Calculations on tin substituting for antimony in orthorhombic CsLi2Sb (Pmmn) (1-in-8 replacement) with HISS (remark: doubtful: the run may have ended in a false, metastable or unconverged electronic or spin state) yield a calculated widest gap in the density of states around EF of 0.745 eV and a largest atomic spin magnetic moment of 0.235 μ_B.
Calculations on iridium substituting for platinum (next to 5 Al and 7 Pt) in orthorhombic Pt5Al3 (Pbam) (1-in-20 replacement) with HSE06 (remark: doubtful: it includes the strain energy of another functional's geometry) yield a substitutional energy of 0.38 eV.
With PBEsol, we obtain for hexagonal MgZnIn (P-6m2) a single-crystal elastic constant C13 of 35.50 GPa, a single-crystal elastic constant C33 of 56.21 GPa, a single-crystal elastic constant C44 of 6.20 GPa, a Hill-averaged Poisson ratio of 0.437, an aggregate compressional wave velocity VP of 3.274 km s⁻¹ and a transverse sound velocity vt of the polycrystalline aggregate of 1.094 km s⁻¹.
Calculations on tetragonal Y4ScAg5 (P4/mmm) with r2SCAN yield a ΔHf of -0.33 eV/atom.
Calculations on orthorhombic ordered Si4Sn2.5Ge0.5C (Amm2) with PBEsol yield a ΔHf of 0.36 eV/atom.
Calculations on the (010) facet of monoclinic K2Ti2O5 (C2/m) (3.8-Å-thick slab) with r²SCAN+D3(BJ)-ATM yield an electron affinity (EA) of 0.83 eV.
Calculations on PtCu2Al (I-4m2) with r2SCAN yield a lattice constant a of 3.763 angstrom, a lattice constant c of 7.340 angstrom, a density of 11.16 g/cm3, a mean nearest-neighbour (NN) spacing of 2.628 angstrom and a shortest interatomic distance of 2.628 angstrom.
With PBEsol, we obtain for the (010) facet of orthorhombic Mg2Ir3Zn3 (Amm2) (5.9-Å-thick slab) a near-Fermi-level density of states (DOS, window half-width ≈ 0.2 eV) of 0.806 states/eV per atom.
Calculations on N substituting for O (site 1 of 2) in Pb2SeO4F2 (C2/c) (1 in 16) with r2SCAN yield a net spin magnetic moment per cell of 1 μ_B and a largest atomic spin magnetic moment of 0.655 μ_B.
With LDA, we obtain for the (110) facet of cubic Ba2CaSeO6 (Fm-3m) (11.5-Å-thick slab) an electron affinity (EA) of 3.37 eV.
Calculations on a neutral lead antisite on the sulfur site (site 1 of 5) in monoclinic ordered PbS0.625Se0.375 (Pm) (32-atom host supercell, chemical potentials taken from the elemental phases) with HSE06 (remark: doubtful: it includes the strain energy of another functional's geometry) yield a formation enthalpy of 3.36 eV.
With SCAN+rVV10, we obtain for the (010) facet of triclinic CsLiCdO2 (P-1) (22.5-Å-thick slab) an ionization energy of 3.87 eV.